Calculated properties

r²SCAN gives the (110) antiphase domain boundary with a lateral shift in cubic aluminum nitride (AlN) (F-43m) (after in-plane rigid-body translation from the ideal configuration) (remark: not checked against measurements) a planar fault energy of 1139 mJ/m².

LDA on r2SCAN geometries predicts that the (111) ISF in cubic gallium arsenide (GaAs) (F-43m) (p = 2×10²⁰ cm⁻³) (remark: not checked against measurements) has a planar fault energy of 50.9 mJ/m².

HSE06 on r2SCAN geometries gives the coherent twin boundary on (111) in SiC (F-43m) (a rotation twin, under 2% tensile biaxial strain in the plane) (remark: not checked against measurements) a planar fault energy of 4.7 mJ/m².

PBEsol on r2SCAN geometries gives the antiphase boundary on (110) in BN (F-43m) (after sliding sideways from the ideal structure) (remark: not checked against measurements) a planar fault energy of 5817 mJ/m².

PBEsol on r2SCAN geometries predicts that the intrinsic stacking fault lying in the (111) plane of random substitutional fcc Al0.917Zn0.083 (no segregation) (remark: the same calculation in r2SCAN missed its lab check) has a fault energy per unit area of 146 mJ/m².

LDA on r2SCAN geometries predicts that the coherent twin boundary on (111) in Au (Fm-3m) (under 3% compressive strain along the plane's normal, counting the work against that constant stress) (remark: not checked against measurements) has a planar fault energy of 26.5 mJ/m².

LDA on r2SCAN geometries predicts that the antiphase boundary with (110) as its boundary plane in cubic IrAl (Pm-3m) (1/2[1-11] shift, after a sideways translation away from the ideal geometry) (remark: the same calculation in r2SCAN missed its lab check) has a planar fault energy of 518 mJ/m².

LDA on r2SCAN geometries gives the coherent twin boundary with (111) as the twin plane in cubic indium phosphide (InP) (F-43m) (rotation twin, n = 2×10²⁰ cm⁻³) (remark: not checked against measurements) a planar fault energy of 11.3 mJ/m².

r²SCAN gives the intrinsic stacking fault lying in the (111) plane of random substitutional fcc Ir0.833Ru0.167 (no segregation) (remark: this method missed its lab check) a fault energy per unit area of 337 mJ/m².

LDA on r2SCAN geometries predicts that the (10-10) Holt-type IDB in hexagonal indium nitride (InN) (P6_3mc) (after in-plane rigid-body translation from the ideal configuration) (remark: not checked against measurements) has a planar fault energy of 1998 mJ/m².

HSE06 on r2SCAN geometries predicts that the I2-type BSF on (0001) in hexagonal zinc oxide (ZnO) (P6_3mc) (2% biaxial compressive strain in the plane) (remark: not checked against measurements) has a planar fault energy of 58.3 mJ/m².

LDA on r2SCAN geometries predicts that the (111) ISF in cubic boron arsenide (BAs) (F-43m) (p = 10×10²⁰ cm⁻³) (remark: not checked against measurements) has a planar fault energy of 24.5 mJ/m².

PBEsol on r2SCAN geometries predicts that the intrinsic stacking fault on (111) in GaP (F-43m) (under 2% tensile biaxial strain in the plane) (remark: not checked against measurements) has a planar fault energy of 54.5 mJ/m².

r²SCAN gives the (111) ISF in cubic aluminum antimonide (AlSb) (F-43m) (εzz = −3% (z ∥ plane normal), enthalpy at the corresponding fixed σzz) (remark: not checked against measurements) a planar fault energy of 43.4 mJ/m².

r²SCAN gives the cation-centered coherent twin boundary (CTB) on (111) in cubic hafnium nitride (HfN) (Fm-3m) (remark: not checked against measurements) a planar fault energy of -98.4 mJ/m².

r²SCAN gives the antiphase boundary with (110) as its boundary plane in cubic cobalt aluminide (CoAl) (Pm-3m) (1/2[1-11] shift, relaxed sideways from the ideal position, strained 3% in tension perpendicular to the fault, work against the constant load included) (remark: this method missed its lab check) a planar fault energy of 1048 mJ/m².